DFT results

crystal	symmetry	case	functional	remark	result
cubic zinc-blende AlN with 25% of the cations substituted by Mg and 12.5% by V	-	zero stress, one Al₃₀Mg₁₂V₆N₄₈ special quasirandom structure (SQS)	HSE06 on r2SCAN+rVV10 geometries	this method missed its lab check	calculated electronic band gap (counting any defect levels) 1.52 eV
NbB₂ (niobium diboride)	P6/mmm, no. 191	substitutional Bi on the Nb site (BiNb)	optB86b-vdW on r2SCAN geometries	not checked against measurements	solution energy of Bi relative to bulk Bi and bulk Nb 8.30 eV
(110) surface of NiF₂	-	reaction Ni* + F* + H2(g) → NiH* + HF(g) at a top Ni atom (originally bonded to 5 F), 1.20 nm² surface cell	HSE06-D3(BJ)//r2SCAN+rVV10	not checked against measurements	reaction energy of ligand uptake 1.01 eV
HfZrO4	Pc	W on Hf's site next to Y on Hf's site, polar orthorhombic phase, Hf and Zr in alternate (001) planes, charge -1, spin 1, about C1 symmetry, nucleus: W with 7 O at 2.03 to 2.29 Å, part of the defect and with the most spin	DD-PBE0 on HSE06 geometries	-	spin density integrated over the atom's Voronoi cell 1.501 electrons